DFT results

r2SCAN meta-GGA run on triclinic NaAsP2O7 (P1), gap: HSE06, wavelength: 589, thickness: 500 finished: calculated Kane energy EP of the lowest direct interband transition = 1.51 eV
r2SCAN meta-GGA run on orthorhombic NaCaBr3Cl2 (Pnma) finished: compression modulus = 11 GPa
r²SCAN+U run on tetragonal Au4WO5 (I-4) finished: volume per atom = 19.2 Å³/atom
r2SCAN meta-GGA run on LaSnF (P4/nmm), (111) surface finished: E_surf = 0.50 J/m²
r2SCAN meta-GGA run on orthorhombic KGa2(N3)N2 (Cmc21) finished: volume per atom = 13.5 Å³/atom
r²SCAN+D4 run on pilsenite (Bi4Te3) (R-3m) finished: ρ = 8.55 g cm⁻³, decomposition energy (negative if stable) = 203 meV per atom, density of states at the Fermi level = 0.085 per eV per atom [measured: density = 8.45 g/cm³ (pilsenite)]
r2SCAN meta-GGA run on orthorhombic Ac2Te3S2 (010) (Cmcm) finished: work function Φ = 4.97 eV
r2SCAN meta-GGA run on orthorhombic Sc3Se4 (Cmmm) finished: modulus of rigidity (G) = 46 GPa, Young's modulus E = 111 GPa